Simulation summary

r2SCAN+rVV10 gives the reaction Ca-O + H2 → Ca-H + H-O of one molecule with one Ca-O bond in a-CaMgSi2O6 (at one 2.33 Å bond picked as typical, with the attacked Ca bonded to 8 O, and the leaving O to 1 Si, 1 Mg and 2 Ca at angles of 84°, 91° and 140° to the bond, before the molecule comes) (remark: a learned potential made the glass) a Bader atomic charge Q of the attacked calcium centre of 1.64 e and a leaving O Bader charge of -1.61 e.